Q: What does PBEsol give for KBiGe2O6 [I-42m] (remark: doubtful)?
A: The directional harmonic mean hole mass ⟨1/mh*⟩⁻¹ is 1.310 m0.

Q: What does PBE give for SrPbSn2O6 [I-42m] (uniaxial strain ε = -1.5% along [110])?
A: The directional harmonic mean hole mass ⟨1/mh*⟩⁻¹ is 1.369 m0, the strain energy is 1.961 meV atom⁻¹ and the axial stress under uniaxial loading (tensile positive) is -2.912 GPa.

Q: What does PBE give for RuFeSe4 [P2/m]?
A: The directional harmonic mean hole mass ⟨1/mh*⟩⁻¹ is 0.784 m0.

Task: estimate the PW91 result for ordered Ga0.5Al0.5N [R3m] (ε_biax = +3% in the (0001) plane).
Answer: directional harmonic mean hole mass ⟨1/mh*⟩⁻¹ 0.547 m0, strain energy 26.02 meV atom⁻¹ and average in-plane stress (tensile positive) 12.00 GPa

Task: estimate the PBE result for ordered K3Ta0.5Nb0.5Se8 [C2].
Answer: directional harmonic mean hole mass ⟨1/mh*⟩⁻¹ 1.406 m0

Task: estimate the PBEsol result for rutile HfO2 [P42/mnm] (uniaxial strain ε = +3% along [110]).
Answer: directional harmonic mean hole mass ⟨1/mh*⟩⁻¹ 2.148 m0, strain energy 13.04 meV atom⁻¹ and axial stress under uniaxial loading (tensile positive) 11.35 GPa

Q: What does r2SCAN give for MgCdZn4O6 [P2/m] (+0.8% biaxial strain in the (001) plane) (remark: doubtful)?
A: The directional harmonic mean hole mass ⟨1/mh*⟩⁻¹ is 0.746 m0.

Q: What does PBE+D2 give for ordered TiNCl0.5Br0.5 [Pmm2] (remark: doubtful)?
A: The directional harmonic mean hole mass ⟨1/mh*⟩⁻¹ is 0.306 m0.

Q: What does PBE+D3 give for corundum-type In2O3 [R-3c] (-0.8% biaxial strain in the (0001) plane) (remark: doubtful)?
A: The directional harmonic mean hole mass ⟨1/mh*⟩⁻¹ is 1.621 m0.

Q: What does PBEsol give for a sheet of ordered Sn0.5Ge0.5Bi2Te4?
A: The directional harmonic mean hole mass ⟨1/mh*⟩⁻¹ is 0.562 m0.

Q: What does GLLB-SC give for ordered Ge0.75Si0.25O2 [P2] (ε_biax = -1% in the (001) plane) (remark: doubtful)?
A: The directional harmonic mean hole mass ⟨1/mh*⟩⁻¹ is 1.105 m0.

Task: estimate the r2SCAN result for HfSn3S8 [R-3m].
Answer: directional harmonic mean hole mass ⟨1/mh*⟩⁻¹ 0.881 m0

Q: What does PBE give for Ba4Cu2O3S3 [Cm] (remark: doubtful: the gap is so narrow that the bands may be inverted)?
A: The directional harmonic mean hole mass ⟨1/mh*⟩⁻¹ is 0.240 m0.

Task: estimate the PBE result for WO3 [P4/nmm] (shear strain of +4.5% between the [001] and [110] directions) (remark: doubtful).
Answer: directional harmonic mean hole mass ⟨1/mh*⟩⁻¹ 1.676 m0

Task: estimate the PBEsol result for ordered Mg0.5Zn0.5Se [R3m].
Answer: directional harmonic mean hole mass ⟨1/mh*⟩⁻¹ 0.309 m0, GH 19.94 GPa, VRH-averaged elastic modulus E 53.41 GPa, c11 87.79 GPa and c12 40.85 GPa

Q: What does GLLB-SC give for ordered ZnS0.5Te0.5 [R3m] (ε_biax = +0.8% in the (0001) plane)?
A: The directional harmonic mean hole mass ⟨1/mh*⟩⁻¹ is 0.253 m0.